{"compound": "LaNiC2", "space_group": "No. 9", "method": "DFT (r2SCAN)", "shear modulus μ [GPa]": 73.6, "modulus of elasticity in tension [GPa]": 188, "lateral contraction ratio ν": 0.28, "crystal density [g/cm^3]": 6.69, "bulk modulus under hydrostatic loading [GPa]": 141, "universal anisotropic index": 0.15}
{"compound": "Y4Rh3Zn", "space_group": "No. 47", "method": "DFT (r2SCAN)", "shear modulus μ [GPa]": 41.1, "modulus of elasticity in tension [GPa]": 109, "lateral contraction ratio ν": 0.32, "crystal density [g/cm^3]": 7.39, "bulk modulus under hydrostatic loading [GPa]": 101, "universal anisotropic index": 0.03}
{"compound": "TmCr2Si2", "space_group": "No. 139", "method": "DFT (r2SCAN)", "shear modulus μ [GPa]": 69.3, "modulus of elasticity in tension [GPa]": 170, "lateral contraction ratio ν": 0.23, "crystal density [g/cm^3]": 6.63, "bulk modulus under hydrostatic loading [GPa]": 104, "universal anisotropic index": 0.56}
{"compound": "B1 LaAs", "experimental value": "bulk modulus = 92 GPa", "method": "r2SCAN+rVV10", "shear modulus μ [GPa]": 45.0, "modulus of elasticity in tension [GPa]": 112, "lateral contraction ratio ν": 0.24, "crystal density [g/cm^3]": 6.03, "bulk modulus under hydrostatic loading [GPa]": 72.1, "universal anisotropic index": 0.75}
{"compound": "G-phase Nb6Co16Ge7", "method": "DFT (r2SCAN)", "shear modulus μ [GPa]": 110, "modulus of elasticity in tension [GPa]": 281, "lateral contraction ratio ν": 0.27, "crystal density [g/cm^3]": 9.09, "bulk modulus under hydrostatic loading [GPa]": 208, "universal anisotropic index": 0.00}
{"compound": "TaW7", "space_group": "No. 229", "method": "DFT (r2SCAN)", "shear modulus μ [GPa]": 144, "modulus of elasticity in tension [GPa]": 375, "lateral contraction ratio ν": 0.30, "crystal density [g/cm^3]": 18.9, "bulk modulus under hydrostatic loading [GPa]": 309, "universal anisotropic index": 0.06}
{"compound": "Y3PtGe3", "space_group": "No. 12", "method": "DFT (r2SCAN)", "shear modulus μ [GPa]": 58.5, "modulus of elasticity in tension [GPa]": 146, "lateral contraction ratio ν": 0.25, "crystal density [g/cm^3]": 7.54, "bulk modulus under hydrostatic loading [GPa]": 96.7, "universal anisotropic index": 0.19}
{"compound": "CaSc4In5", "space_group": "P4/mmm", "method": "DFT (r2SCAN)", "shear modulus μ [GPa]": 24.2, "modulus of elasticity in tension [GPa]": 64.3, "lateral contraction ratio ν": 0.33, "crystal density [g/cm^3]": 5.63, "bulk modulus under hydrostatic loading [GPa]": 61.6, "universal anisotropic index": 8.5}